Calculations on the reaction O-H* + MoCl5 → O-MoCl4* + HCl at a full inhibitor layer of butyltrihydroxysilane (bound by Si(nBu)(OH)3 + H* → SiC4H11O2* + H2O; 2.8 per nm²) on non-crystalline SiO2 with 4.1 surface OH groups per square nanometer (1.45 nm² cell, gas at 10 Pa) with transition-state theory on rev-vdW-DF2//r²SCAN+rVV10 (remark: not checked against measurements; one patch of a glass that a learned potential made; the slab has a lower form; with estimated vibrations) yield a base-10 logarithm of the per-site net rate in s⁻¹ at 250 °C, assuming no competing reactions of -8.2, a base-10 logarithm of the per-site net rate in s⁻¹ at 400 °C, assuming no competing reactions of -6.5 and a base-10 logarithm of the per-site net rate in s⁻¹ at 550 °C, assuming no competing reactions of -5.4.